{"formula": "F-terminated α-Al₂O₃(0001) (15.3 F/nm²)", "case": "reaction Al* + F* + H2(g) → AlH* + HF(g) at a top Al atom (originally bonded to 3 O and 3 F), 1.37 nm² supercell", "xc": "RPBE//r²SCAN+rVV10", "remark": "not checked against measurements", "reaction energy of the ligand's uptake [eV]": 1.68}
{"formula": "amorphous HfO2 with 6.7 F per nm²", "case": "reaction Hf(acac)2* + F* + Hacac(g) → Hf(acac)3* + HF(g) at a top Hf atom (originally bonded to 5 F and 1 O), 1.19 nm² cell", "xc": "rev-vdW-DF2//r²SCAN+rVV10", "remark": "not checked against measurements; a state may be metastable; crowded by its periodic images; one patch of a glass that a learned potential made; the surface is metastable, as it has a lower form", "reaction energy of the ligand's uptake [eV]": 0.04}
{"formula": "amorphous AlF₃ model", "case": "reaction Al(PMe3)* + PMe3(g) → Al(PMe3)2* at a top Al atom (originally bonded to 5 F), 1.39 nm² supercell", "xc": "ωB97M-V//r²SCAN+rVV10", "remark": "not checked against measurements; a state may be metastable; one site of one small amorphous model", "reaction energy of the ligand's uptake [eV]": -1.09}